First-principles data

1. InGaZnO<sub>4</sub> (amorphous, low density, 5.24 g/cm³), In atom (bonded to 5 O at 2.09 to 2.17 Å), non-defective cell, melt-quench realization 2: HSE06 on r2SCAN geometries (remark: such values missed their lab check, which had only other elements; a learned potential made the glass) quadrupole coupling C_Q of ¹¹⁵In 108 MHz